First-principles data

compound; space group; method; remark; result
RuAsP; No. 10; r2SCAN shifted to the HSE06 gap; -; "refractive index at long wavelengths 4.03; electronic permittivity 16.3; refractive index at 589 nm 5.04; birefringence at long wavelengths 0.486; birefringence at 589 nm 0.837; onset of direct absorption at 1 per μm 1.54 eV"
thallium uranium osmium oxide TlUOsO₆; No. 74; r2SCAN shifted to the HSE06 gap; -; "refractive index at long wavelengths 2.63; electronic permittivity 6.93; refractive index at 589 nm 3.67; birefringence at long wavelengths 0.598; birefringence at 589 nm 2.138; onset of direct absorption at 1 per μm 1.96 eV"
Ba2CoMoO6; Fm-3m; HSE06; -; theoretical least direct gap 2.83 eV
yttrium silver oxide YAgO₂; No. 62; r2SCAN; -; "electron density of states mass 0.90 m_e; effective density of conduction states at 300 K 2.2e+19 per cm³; distance to the next conduction band 0.36 eV; hole mass 1.3 m_e; hole density of states mass 2.3 m_e; effective density of valence states at 300 K 8.9e+19 per cm³"
silver magnesium rhodium fluoride AgMgRhF₆; No. 163; r2SCAN; -; bulk modulus 57 GPa
La2Pd4Ga3Al; P-4m2; r2SCAN; -; "electrons per atom (filled shells, La 5d) 2.0; band centre from the Fermi level (filled shells, La 5d) -2.39 eV; electrons per atom (filled shells, La 4f) 0.2; band centre from the Fermi level (filled shells, La 4f) -1.85 eV; electrons per atom (filled shells, Pd 4d) 9.3; band centre from the Fermi level (filled shells, Pd 4d) -3.48 eV"
Ba₂Mg₁₂In₅ intermetallic; No. 166; r2SCAN; -; "states at the Fermi level per eV per atom of its element (Ba 5d) 0.55; states at the Fermi level per eV per atom of its element (In 5s) 0.086; states at the Fermi level per eV per atom of its element (In 5p) 0.38"
TiNi₂Pd₃ intermetallic; No. 65; r2SCAN; -; "reflectance (450 nm) 65 %; reflectance (550 nm) 65 %; reflectance (633 nm) 63 %; reflectance (650 nm) 63 %"
FeMoO4; C2; r2SCAN+U; -; mean spins with what they induce (Fe) 4 μB
tantalum manganese boride TaMn₂B₄; No. 71; r2SCAN; -; "resistivity times mean free path along worst axis 17.9 ×10⁻¹⁶ Ω m²; spin polarisation of current -13 %"
francium rubidium arsenide FrRb₂As; No. 63; r2SCAN+rVV10; -; "mean Bader charge (Fr) 0.55 e; mean Bader charge (Rb) 0.66 e; mean Bader charge (As) -1.87 e"
Ga2Al2GeO8; C2/m; r2SCAN; -; "gap slope with pressure 51.7 meV/GPa; theoretical gap slope with log volume -9.14 eV; theoretical least direct gap slope with log volume -9.20 eV; hydrostatic bulk modulus 177 GPa"
BaIn2As2; P63/mmc; r2SCAN+rVV10; -; "interband ε2 (0.5 eV) 1.4; interband ε2 (0.75 eV) 1.3; interband ε2 (1 eV) 1.3; interband ε2 (1.25 eV) 1.6; interband ε2 (1.5 eV) 2.4; interband ε2 (2 eV) 5.1"
rubidium lanthanum neptunium selenide Rb₂LaNpSe₄; No. 10; HSE06; -; theoretical least direct gap 1.77 eV
cesium sodium titanium fluoride CsNaTiF₆; No. 57; r2SCAN; -; volume 16.6 Å³/atom
Ba₃Ga₂Al₃ intermetallic; No. 194; r2SCAN; -; "electrons per atom (filled shells, Ba 5p) 5.9; band centre from the Fermi level (filled shells, Ba 5p) -13.94 eV; electrons per atom (filled shells, Ga 4s) 1.4; band centre from the Fermi level (filled shells, Ga 4s) -5.57 eV; electrons per atom (filled shells, Ga 4p) 2.8; band centre from the Fermi level (filled shells, Ga 4p) -1.68 eV"
In2Ga3Bi; C2/m; r2SCAN; -; "mean Bader charge (In) 0.21 e; mean Bader charge (Ga) -0.04 e; mean Bader charge (Bi) -0.30 e"
HfZnIn intermetallic; No. 187; r2SCAN; -; "permittivity at 633 nm (ε1) 5.6; permittivity at 633 nm (ε2) 18"
cesium tantalum chloride Cs₂TaCl₆; No. 225; r2SCAN+rVV10; -; mean electron effective mass 3.80 m_e
Sr₂RuIrIn₄ intermetallic; No. 38; r2SCAN; -; "reflectance (450 nm) 45 %; reflectance (550 nm) 52 %; reflectance (633 nm) 55 %; reflectance (650 nm) 55 %"
nickel zinc antimonide Ni₃Zn₂Sb; No. 164; r2SCAN; -; mean interband ε2 from 800 to 2500 nm 14
lithium lanthanum rhenium oxide LiLa₂ReO₆; No. 14; r2SCAN; -; "nearest neighbours (Re–O) 1.94 Å; nearest neighbours (Li–O) 2.09 Å; nearest neighbours (La–O) 2.41 Å"
MoF3; R-3c; r2SCAN+U; -; "electron density of states mass 7.4 m_e; effective density of conduction states at 300 K 5.1e+20 per cm³; distance to the next conduction band of its spin 0.00 eV; hole mass 16 m_e; hole density of states mass 18 m_e; effective density of valence states at 300 K 1.9e+21 per cm³"
rubidium tin bromide Rb₃SnBr₆; No. 148; r2SCAN+rVV10; -; "shear modulus 4.9 GPa; Young's modulus 12.3 GPa; Poisson ratio 0.25; density 3.71 g/cm³; hydrostatic bulk modulus 6.4 GPa; universal anisotropy index 1.9"
SrPdO₅P; No. 15; r2SCAN; -; "absorption of a small sphere in water (400 to 700 nm) 10 μm²/μm³; absorption of a small sphere in water (700 to 1350 nm) 9.9 μm²/μm³"
Ta6Mn5Co; Immm; r2SCAN; -; "electrons per atom (filled shells, Ta 5d) 4.0; band centre from the Fermi level (filled shells, Ta 5d) -2.90 eV; electrons per atom (filled shells, Mn 3d) 6.0; band centre from the Fermi level (filled shells, Mn 3d) -1.98 eV; electrons per atom (filled shells, Co 3d) 7.7; band centre from the Fermi level (filled shells, Co 3d) -2.88 eV"
ordered Mg₀.₇₅Zn₀.₂₅Al₃; No. 123; r2SCAN; metallic, and in good metals electrons carry most of the heat; "bulk over shear modulus 2.01; longitudinal sound speed 6.75 km/s; transverse sound speed 3.70 km/s; mean sound speed 4.12 km/s; Debye temperature 478 K; minimum lattice thermal conductivity 1.2 W/(m K)"
K5Tl(CO3)Se3; P-1; r2SCAN; -; formation energy -1.47 eV/atom
Fe2CrBr8; Cm; r2SCAN+U+rVV10; -; largest spin moment within a sphere 3.84 μB
strontium rhodium phosphide Sr₃RhP₂; No. 62; r2SCAN+rVV10; -; "states at the Fermi level per eV per atom of its element (Sr 4d) 0.19; states at the Fermi level per eV per atom of its element (Rh 4d) 0.81; states at the Fermi level per eV per atom of its element (P 3p) 0.31"
Fe6CoPt; R-3m; r2SCAN; -; volume 12.2 Å³/atom
indium hafnium iridium oxide InHfIrO₆; No. 102; r2SCAN shifted to the HSE06 gap; -; "refractive index at long wavelengths 2.47; electronic permittivity 6.09; refractive index at 589 nm 2.90; birefringence at long wavelengths 0.015; birefringence at 589 nm 0.375; onset of direct absorption at 1 per μm 1.86 eV"